{"formula": "Au2In2Sn", "sg": "P-3m1", "case": "Li substitutional on Au (LiAu), 1-in-12 replacement", "xc": "DFT (r2SCAN)", "remark": "doubtful", "substitution energy E_sub [eV]": -0.38}
{"formula": "scheelite-type barium tungstate", "sg": "I41/a", "case": "Cs substitutional on Ba (CsBa), 1-in-4 replacement", "xc": "DFT (r2SCAN)", "substitution energy E_sub [eV]": 6.21}
{"formula": "AsHf2", "sg": "P31m", "case": "Sb substitutional on As (SbAs) (site 1 of 2), 1-in-9 replacement", "xc": "optB88-vdW", "remark": "doubtful: it includes the strain energy of another functional's geometry", "substitution energy E_sub [eV]": 1.66}
{"formula": "P3Sc4Te", "sg": "P63/mmc", "case": "S substitutional on P (SP) (site 1 of 2), 1-in-18 replacement", "xc": "MS1", "remark": "doubtful: it includes the strain energy of another functional's geometry", "substitution energy E_sub [eV]": -0.94}